According to r2SCAN+rVV10, Cs2Rb3InBr6 in C2/m has a Cs 5p electron count per atom (filled states) of 6.0, a Cs 5p-band center vs. VBM (occupied states) of -7.28 eV, a Rb 4p electron count per atom (filled states) of 6.0, a Rb 4p-band center vs. VBM (occupied states) of -9.80 eV, an In 5s electron count per atom (filled states) of 1.9 and an In 5s-band center vs. VBM (occupied states) of -2.15 eV.
According to r2SCAN, CaAg₅SbO₆ in P3̄1c has an average QTAIM charge of Ag of 0.53 e, an average QTAIM charge of Ca of 1.60 e, an average QTAIM charge of Sb of 3.01 e and an average QTAIM charge of O of -1.21 e.
According to r2SCAN, the 99Ru Mössbauer spectrum of HfNiRu2B in P4/mmm has a Ru Mössbauer isomer shift with respect to ruthenium metal of -0.23 mm/s, a Ru quadrupole coupling constant of 0.69 mm/s, a principal component of the electric field gradient at the ruthenium site of 8.92 ×10²¹ V/m² and a ηQ(Ru) of 0.59.
At the r2SCAN level, Ca₃Rh₃Zn₈ in Immm shows a width of the hyperbolic region of 0.00 eV and an average interband ε₂ between 800 and 2500 nm of 50.
According to r2SCAN, K2SnAs2O6 in P-3m1 has an effective mass of electrons in the (001) plane of 0.40 m_e and a me*[001] of 9.8 m_e.
According to r2SCAN, Y₂Al₂Ge₃ in C2/m has an unscreened free-carrier plasma energy ħω_p of 2.65 eV, a lowest bare plasma energy over all polarisations of 1.98 eV, an energy of the lowest plasmon mode of 15.41 eV, a solar absorptance of an opaque sample of 51 %, a daylight transmission at 10 nm thickness of 23 % and a width of the hyperbolic region of 0.00 eV.
According to r2SCAN, MnPdPt2 in I4/mmm has a Mn 3d electron count per atom (filled states) of 5.4, an occupied Mn 3d band center relative to the Fermi level of -3.01 eV, a Pd 4d electron count per atom (filled states) of 9.3, an occupied Pd 4d band center relative to the Fermi level of -2.95 eV, a Pt 5d electron count per atom (filled states) of 9.1 and an occupied Pt 5d band center relative to the Fermi level of -3.16 eV.
At the r2SCAN+rVV10 level, K₂NaYCl₆ in P2₁/c shows an average QTAIM charge of K of 0.87 e, an average QTAIM charge of Na of 0.88 e, an average QTAIM charge of Y of 2.18 e and an average QTAIM charge of Cl of -0.80 e.
According to r2SCAN+rVV10, C₁₃H₆O₄S₅ in Cm has an elastic constant C11 of 17.1 GPa, an elastic constant C12 of 7.2 GPa, an elastic constant C13 of 6.0 GPa, an elastic constant C22 of 32.5 GPa, an elastic constant C23 of 9.8 GPa and an elastic constant C33 of 25.3 GPa.
According to r2SCAN, the 119Sn Mössbauer spectrum of Ca3Ni2Sn3 in Cmcm has a ⟨δ⟩ relative to CaSnO₃ or SnO₂ of 1.90 mm/s.
According to r2SCAN, Ni₅GaAl₄ in P4/mmm has a density of states at the Fermi energy of 0.40 per eV per atom.
At the r2SCAN level, HfZr₃Pd₁₂ in P4/mmm shows a density of states at the Fermi energy of 0.25 per eV per atom.
According to r2SCAN+U, ZnNi₂F₆ in P4₂/mnm has a magnetic moment of 0.0 μB per atom.
According to r2SCAN+U+rVV10, CsMoBr₆ in C2/c has an energy above the ground-state hull of 88 meV per atom and a crystallographic density Dx of 4.65 g/cc.
According to r2SCAN, Ba₂Au₃ZnGe₄ in P4̄m2 has a calculated band gap including spin-orbit coupling of 0.00 eV.
At the r2SCAN+U shifted to the HSE06 gap level, CsLi₂CeBr₆ in R3̄ shows a direct absorption onset at α = 1 μm⁻¹ of 6.19 eV, a calculated onset energy in excess of the band gap Eg of 1.36 eV, a direct absorption onset at α = 10 μm⁻¹ of 7.23 eV, a direct absorption coefficient at 589 nm of 0.00 per μm and a maximum theoretical PV efficiency for a 0.5-micrometer-thick absorber (direct absorption only) of 0.0 %.